First-principles data

Q: What does optB86b-vdW on r2SCAN geometries give for vanadium replacing Ni in NiSi$_2$ in Fm$\bar{3}$m?
A: The μ(V) is 0.45 μB.

Q: What does r2SCAN+rVV10 give for the band of the Cu-O stretch of O bonded to three Cu and Hf (mixed with the symmetric Hf-O stretch of O bonded to three Cu and Hf; the higher in wavenumber of 2 such; one mode per cell) at the reacting site after the step HfCl4 → HfCl3* + Cl* on Cu$_2$O(111), clean surface (1.2 nm² per periodic cell) (remark: another termination may be more stable; the product may have lower forms)?
A: The mean bond length ⟨r⟩ of the stretching bonds is 1.918 Å, the bond-parallel Cartesian force constant k$_∥$ between the two bonded atoms is 6.8 eV/Å² and the share of the assigned vibration in the band is 51 %.

Task: estimate the HSE06 ΔSCF on r2SCAN+rVV10 geometries result for a C atom (bonded to 3 H and C) of intact adsorbed EtSH on (0001)-oriented wurtzite-phase ZnO, surface-hydroxylated to 5.6 bridging OH groups/nm² (coverage = 0.92/nm2) (remark: not checked against measurements; the slab has an unscreened polarization field; at best metastable, as a reacted form is lower; a bond of the surface opens).
Answer: C 1s binding energy shift relative to C bonded to 3 H and C in gas-phase ethanethiol -1.92 eV

Task: estimate the transition-state theory on RPBE//r2SCAN+rVV10 result for the etch step (*C)3CH + CH3(g) → (*C)3C• + CH4(g) (CH3• taking H) on diamond(111), with one H on each top C atom (0.88 nm² cell) (remark: r2SCAN+rVV10 missed its lab check on barriers; semilocal DFT tends to lower or remove radicals' barriers).
Answer: log10(r/s⁻¹) for barrier crossing per vacant site from the gas at 1 Torr and 25 °C -3.8, log10(r/s⁻¹) for barrier crossing per vacant site from the gas at 1 Torr and 250 °C -0.5 and log10(r/s⁻¹) for barrier crossing per vacant site from the gas at 1 Torr and 600 °C 1.4

Q: What does HSE06 on r2SCAN geometries give for an O atom (bonded to 2 In and 1 Ga; 3.58 Å from the defect) at an O vacancy (charge 0; the missing O was bonded to 1 In and 2 Ga; nearest metals In at 1.8 Å, Ga at 1.8 Å, Ga at 2.7 Å, Ga at 3.0 Å and In at 3.6 Å) in non-crystalline In-Ga oxide of metal composition In:Ga = 2:1 (remark: such values missed their lab check; a learned potential made the glass; the structure isn't a minimum in HSE06; it may ionize in a larger cell; the sign means little, as η is near 1)?
A: The C_Q(¹⁷O) is 5.21 MHz.

Task: estimate the r2SCAN on r2SCAN+rVV10 geometries result for an O atom (bonded to N, and to Ta of the surface) of intact adsorbed NO on bare cubic TaN(100), distorted (coverage 0.65 per nm²) (remark: the thin slab distorts; the surface is metastable, as it has a lower form; a bond of the surface opens).
Answer: Bader charge on O in the ground state -0.75 e, QTAIM charge of O in the presence of the core hole, including the hole's charge -0.50 e and change in adsorbate Bader electron population from the ground state to the core-hole state (overestimates electron transfer) 0.72

Q: What does PBEsol ΔSCF on r2SCAN+rVV10 geometries give for a C atom (bonded to 3 H and Ga; one of 3 alike) of intact adsorbed GaMe3 on amorphous Si$_2$N$_2$O (NH$_2$: 1.7 nm⁻², OH: 3.4 nm⁻², NH: 3.4 nm⁻²) (coverage = 0.85/nm2) (remark: not checked against measurements; one small patch, and a learned potential made the glass; the surface is metastable, as it has a lower form)?
A: The C 1s binding energy shift with respect to C bound to 3 H and one Ga in gaseous trimethylgallium is -1.43 eV.

Task: estimate the ωB97X-D3(BJ) result for the transition state for the gas-phase addition reaction OsO$_4$ + HF → OsO$_3$(OH)F (on the singlet potential energy surface).
Answer: length of the H-F bond being cleaved 1.27 Å, order of the breaking hydrogen-fluorine bond from Mayer analysis 0.35, forming Os–F bond length 2.19 Å, Mayer bond order (MBO) of the Os–F bond being formed 0.41, forming H–O bond length 1.13 Å and Mayer bond order (MBO) of the H–O bond being formed 0.59